According to HSE06, CsRbBi2S4 [C2] (+3.6% shear strain between [100] and [010]) has a theoretical energy gap of 2.63 eV. According to HSE06, Ba₂N₂F [C2/c, #15] (-1% biaxial strain in the (001) plane) (remark: doubtful: a missing or small moment may come from starting with too little spin, or none) has a theoretical energy gap of 0.00 eV. At the PBEsol level, ordered MoSi₀.₅Ge₀.₅ [Cmmm, #65] shows a theoretical energy gap of 0.00 eV. At the r²SCAN level, HfCuAg [I4mm] shows a theoretical energy gap of 0.00 eV. At the PBEsol level, AlB2P2As [Imm2] (remark: doubtful: the gap is so narrow that the bands may be crossed or inverted) shows a theoretical energy gap of 0.09 eV. According to M08-SO, ordered Hg₀.₈Cd₀.₂Se₀.₂Te₀.₈ [R3m, #160] has a theoretical energy gap of 0.90 eV. At the r²SCAN level, WAs2 [C2/m] (+3% uniaxial strain along [010], other dimensions held) shows a theoretical energy gap of 0.00 eV. At the OFR2 level, Pb₃Sn₂S₃Se₂ [R3m, #160] (remark: doubtful: the gap is so narrow that the bands may be crossed or inverted) shows a theoretical energy gap of 0.04 eV.